First-principles data

Calculations on EuInN (space group P4/nmm) with r2SCAN yield a permittivity at 633 nm (ε1) of -2.5 and a permittivity at 633 nm (ε2) of 5.2.
Calculations on Co2CrGe (space group Fm-3m) with r2SCAN yield a permittivity at 633 nm (ε1) of 19 and a permittivity at 633 nm (ε2) of 17.
Calculations on Ti$_2$PdAl$_3$ (space group P6$_3$/mmc) with r2SCAN yield a permittivity at 633 nm (ε1) of -0.91 and a permittivity at 633 nm (ε2) of 23.
Calculations on NbB (space group Pnma) with r2SCAN yield a permittivity at 633 nm (ε1) of 2.7 and a permittivity at 633 nm (ε2) of 24.
Calculations on BaY4Zn5 (space group P4/mmm) with r2SCAN yield a permittivity at 633 nm (ε1) of 0.15 and a permittivity at 633 nm (ε2) of 18.
Calculations on Y2PdGe3 (space group Pmm2) with r2SCAN yield a permittivity at 633 nm (ε1) of 1.3 and a permittivity at 633 nm (ε2) of 20.
With r2SCAN, we obtain for LaPd4Ge (space group Cmmm) a permittivity at 633 nm (ε1) of -6.8 and a permittivity at 633 nm (ε2) of 16.
Calculations on ordered PtGe$_{0.75}$Si$_{0.25}$ (space group Pm) with r2SCAN yield a permittivity at 633 nm (ε1) of 8.0 and a permittivity at 633 nm (ε2) of 18.
With r2SCAN, we obtain for Sr$_2$NiAsN (space group P4/mmm) a permittivity at 633 nm (ε1) of 2.6 and a permittivity at 633 nm (ε2) of 2.4.
Calculations on LaScAl$_6$ (space group P$\bar{6}$m2) with r2SCAN yield a permittivity at 633 nm (ε1) of 1.1 and a permittivity at 633 nm (ε2) of 35.
Calculations on BaPt2Ge (space group Pmmn) with r2SCAN yield a permittivity at 633 nm (ε1) of -3.0 and a permittivity at 633 nm (ε2) of 15.
Calculations on TiVRu2 (space group Fm-3m) with r2SCAN yield a permittivity at 633 nm (ε1) of 28 and a permittivity at 633 nm (ε2) of 41.
Calculations on Ba$_2$NiAuAs$_2$ (space group P$\bar{6}$m2) with r2SCAN+rVV10 yield a permittivity at 633 nm (ε1) of 2.8 and a permittivity at 633 nm (ε2) of 8.3.
With r2SCAN, we obtain for HfNiSi$_3$ (space group Cmmm) a permittivity at 633 nm (ε1) of 4.2 and a permittivity at 633 nm (ε2) of 21.
Calculations on BaMg$_5$Zn$_2$ (space group Immm) with r2SCAN yield a permittivity at 633 nm (ε1) of -14 and a permittivity at 633 nm (ε2) of 18.
With r2SCAN, we obtain for Au$_2$Zn$_7$ (space group P$\bar{3}$m1) a permittivity at 633 nm (ε1) of -21 and a permittivity at 633 nm (ε2) of 28.
With r2SCAN, we obtain for Ca$_2$PdP (space group P2$_1$/m) a permittivity at 633 nm (ε1) of 9.1 and a permittivity at 633 nm (ε2) of 12.
Calculations on In$_{12}$Sn$_3$Sb (space group P4/mmm) with r2SCAN yield a permittivity at 633 nm (ε1) of -37 and a permittivity at 633 nm (ε2) of 25.
With r2SCAN, we obtain for CaPd4Al8 (space group I4/mmm) a permittivity at 633 nm (ε1) of -2.8 and a permittivity at 633 nm (ε2) of 14.
Calculations on MoGaAl (space group P1) with r2SCAN yield a permittivity at 633 nm (ε1) of 9.9 and a permittivity at 633 nm (ε2) of 23.
Calculations on YRhPt2Ge2 (space group P-3m1) with r2SCAN yield a permittivity at 633 nm (ε1) of -4.8 and a permittivity at 633 nm (ε2) of 14.
With r2SCAN, we obtain for Ca2Zn5Sn (space group Cmcm) a permittivity at 633 nm (ε1) of -3.5 and a permittivity at 633 nm (ε2) of 16.
Calculations on Sc2MgHfP4 (space group P2/m, No. 10) with r2SCAN yield a permittivity at 633 nm (ε1) of 9.8 and a permittivity at 633 nm (ε2) of 14.
With r2SCAN, we obtain for CaHf$_2$Rh$_3$ (space group P4/mmm) a permittivity at 633 nm (ε1) of -3.3 and a permittivity at 633 nm (ε2) of 10.